We ran r2SCAN+rVV10 on the etch step (*O)3SiF + HCOOH(g) → (*O)2SiF(OCHO) + *OH (HCOOH breaking the Si-O back bond) on α-cristobalite SiO2(101) surface with 4.9 single silanols/nm² (1.63 nm² surface cell) (remark: charges from the smooth valence density) and found that its total Bader charge of the atoms that came from the gas (with the products adsorbed) is -0.15 e.

When the etch step SF4(g) → F (on 1 Si) + SF3 (on 2 N), with the surface's N-Si and N-Si parted (SF4 breaking its S-F bond) on bare β-Si3N4(10-10) (1.32 nm² cell) is calculated with r2SCAN+rVV10 (remark: charges from the smooth valence density), the total Bader charge of the atoms that came from the gas (with the products adsorbed) is -0.62 e.